HSE run on InAlSb2 (P-4m2), +1.6% biaxial strain in the (001) plane finished: ε⊥ (normal to the (001) plane) = -1.597 %
GGA-PBEsol run on vanadium aluminum carbide MAX phase (P63/mmc), (11-20) biaxial strain, ε = -0.5% finished: average DOS within approximately ±0.2 eV of the Fermi level = 0.544 states/eV per atom, strain energy Es = 0.748 meV atom⁻¹, average in-plane stress (σxx + σyy)/2 (tensile > 0) = -2.104 GPa